DFT results

[DFT-r2SCAN] ScCu6Si2 in P4/mmm: worst-axis ρ0λ = 11.7 ×10⁻¹⁶ Ω m²
[DFT-r2SCAN] ZrZn8 in I4/mmm, No. 139: worst-axis ρ0λ = 14.5 ×10⁻¹⁶ Ω m²
[r²SCAN+rVV10] Sr3AgBi3 in C2/m, No. 12: worst-axis ρ0λ = 391 ×10⁻¹⁶ Ω m²
[DFT-r2SCAN] Sc2CoPtC in P4/mmm, No. 123: worst-axis ρ0λ = 21.9 ×10⁻¹⁶ Ω m², spin polarization P of the electric current = -30 %
[DFT-r2SCAN] Sc3Ir2Ga9 in Immm, No. 71: worst-axis ρ0λ = 30.8 ×10⁻¹⁶ Ω m²
[DFT-r2SCAN] TiMn5Rh6 in Cmmm: worst-axis ρ0λ = 14.8 ×10⁻¹⁶ Ω m², spin polarization P of the electric current = -9 %
[DFT-r2SCAN] Hf3Mn2Pt in P4/mmm, No. 123: worst-axis ρ0λ = 24.2 ×10⁻¹⁶ Ω m²
[DFT-r2SCAN] Fe3C in P6322: worst-axis ρ0λ = 15.4 ×10⁻¹⁶ Ω m², spin polarization P of the electric current = 61 %
[DFT-r2SCAN] Mg4Co2In5 in P2/m, No. 10: worst-axis ρ0λ = 30.1 ×10⁻¹⁶ Ω m²
[DFT-r2SCAN] Mg2Co3Cu in R-3m, No. 166: worst-axis ρ0λ = 12.4 ×10⁻¹⁶ Ω m², spin polarization P of the electric current = 52 %
[DFT-r2SCAN] CaCu2Si in Cmcm: worst-axis ρ0λ = 24.1 ×10⁻¹⁶ Ω m²
[DFT-r2SCAN] Mn3Ni9Ga4 in P4/mmm, No. 123: worst-axis ρ0λ = 12.8 ×10⁻¹⁶ Ω m², spin polarization P of the electric current = 80 %
[DFT-r2SCAN] LaScCu2Ge2 in P-3m1: worst-axis ρ0λ = 57.4 ×10⁻¹⁶ Ω m²
[DFT-r2SCAN] CaAg2SbS4 in I-4m2, No. 119: worst-axis ρ0λ = 65.1 ×10⁻¹⁶ Ω m²
[DFT-r2SCAN] ScAgBi2 in P4/mmm: worst-axis ρ0λ = 15.6 ×10⁻¹⁶ Ω m²
[DFT-r2SCAN] Nb2Mn3Pt in P63/mmc, No. 194: worst-axis ρ0λ = 31.1 ×10⁻¹⁶ Ω m²
[DFT-r2SCAN] LaY2Ni9 in R-3m, No. 166: worst-axis ρ0λ = 19.7 ×10⁻¹⁶ Ω m², spin polarization P of the electric current = 18 %
[DFT-r2SCAN] Ca8RhAu2 in C2/m, No. 12: worst-axis ρ0λ = 25.2 ×10⁻¹⁶ Ω m²
[DFT-r2SCAN] NbVMn2 in Pmma, No. 51: worst-axis ρ0λ = 12.2 ×10⁻¹⁶ Ω m², spin polarization P of the electric current = 10 %
[DFT-r2SCAN] iridium(VI) oxide in P6322, No. 182: worst-axis ρ0λ = 14.0 ×10⁻¹⁶ Ω m²
[DFT-r2SCAN] Sc2Ir3Ga9 in Cmcm: worst-axis ρ0λ = 40.4 ×10⁻¹⁶ Ω m²
[DFT-r2SCAN] Ti4MnFe3 in P4/mmm: worst-axis ρ0λ = 36.4 ×10⁻¹⁶ Ω m²
[DFT-r2SCAN] Rh6Zn5Si in Immm, No. 71: worst-axis ρ0λ = 11.0 ×10⁻¹⁶ Ω m²
[DFT-r2SCAN] MgNi2PdN in P4/mmm, No. 123: worst-axis ρ0λ = 26.2 ×10⁻¹⁶ Ω m²